Computed values

PBEsol gives germanium-site silver (site 3 of 3) in triclinic CaGe2O5 (1 in 8) a net spin moment of the cell of 1 μB and a largest spin moment on one atom of 0.292 μB.

LDA+U+SOC gives tetragonal LaIrAl3 (space group I4mm, no. 107) a density of states within about 0.4 eV of the Fermi level of 0.605 states/eV per atom.

PBEsol predicts that a neutral gold vacancy in rhombohedral BaAu3Si (space group R3, no. 146) (35-atom cell) has a density of states within about 0.4 eV of the Fermi level of 0.329 states/eV per atom.

r2SCAN gives a (001)-oriented monoclinic Co3Pt4Ni2 surface (space group C2/m, no. 12) (15.0 Å film) a work function of 4.49 eV.

SOGGA predicts that a (11-20)-oriented trigonal ordered Hf0.75Ti0.25As surface (space group P3m1, no. 156) (7.4 Å film) has a density of states within about 0.2 eV of the Fermi level of 0.622 states/eV per atom.

PBEsol gives YFeGe (space group I4/mmm) a bulk modulus of 98 GPa.

HSE06 predicts that the (100) surface of Cd2Zn3S3Se2 (space group Imm2) (4.0 Å film) has a theoretical smallest direct gap of 3.219 eV.

AK13 gives HfSe2 (space group C2/m) (remark: doubtful) a mean electron mass of 0.55 electron masses.